Computed values

r2SCAN meta-GGA run on Hg2MnZnS2Se2 (No. 1), (001) in-plane biaxial strain of +1.5% finished: largest normal-mode wavenumber at the simulation cell's Brillouin-zone center = 276.6 cm-1, maximum local spin moment = 4.380 μB, strain energy per atom = 3.106 meV atom⁻¹, mean biaxial stress (tension positive) = 1.332 GPa
MACE-MPA-0 (machine-learned potential) run on Sc3Pd2Ag (No. 123) finished: elastic modulus C44 = 36.87 GPa, Poisson's ratio ν_H in the Hill approximation = 0.341, longitudinal wave speed c_L in a polycrystal = 4.345 km/s, shear sound speed (polycrystalline) = 2.135 km/s, Debye temperature Θ_D from the average sound velocity = 267.9 K
DFT (PBEsol) run on Ta4Nb2C3 (No. 156) finished: average volume per atom = 13.7 Å3/atom
DFT (PBEsol) run on Rb2NaRhI4Br2 (No. 12), at 2 GPa (remark: without LO-TO splitting) finished: top zone-centre optical mode = 267 cm-1